compound & symmetry & case & method & result \\
\hline
trigonal La$_{4}$Sn$_{2}$BrCl$_{3}$ & No. 156 & - & r²SCAN+rVV10 & enthalpy of formation -1.88 eV atom⁻¹ \\
tetragonal Cs$_{3}$FeCl$_{2}$F$_{4}$ & No. 123 & - & HSE06 & Heyd–Scuseria–Ernzerhof (HSE06) energy gap E$_{g}$ 2.68 eV \\
layered perovskite potassium tetrafluoromanganate(II) & - & - & HSE06 & total magnetic moment per atom 0.00 μB/atom \\
tetragonal rubidium lithium zinc bromide (RbLiZnBr$_{4}$) & No. 82 & - & r²SCAN & calculated minimum direct energy gap 4.79 eV \\
hexagonal cesium nickel bromide & No. 194 & - & r²SCAN+U+rVV10 & site magnetic moment (max.) 1.63 Bohr magnetons; net magnetization 0.00 T; energy of the lowest non-ferromagnetic order relative to the ferromagnetic state -6 meV per magnetic atom \\
hexagonal lithium titanium antimonide (LiTi$_{5}$Sb$_{3}$) & No. 193 & - & r²SCAN & total magnetic moment per atom 0.07 μB/atom \\
monoclinic potassium tantalum chloride (K$_{2}$Ta$_{3}$Cl$_{9}$) & No. 12 & gap: HSE06, wavelength: 589, thickness: 500 & r²SCAN+rVV10 & calculated Kane energy at the minimum direct band gap 0.00 eV \\
Ba2LaTaO6 & I4/m & - & r²SCAN & crystal density 7.09 g cm⁻³; energy relative to competing phases -31 meV per atom; cohesive energy 6.66 eV atom⁻¹ \\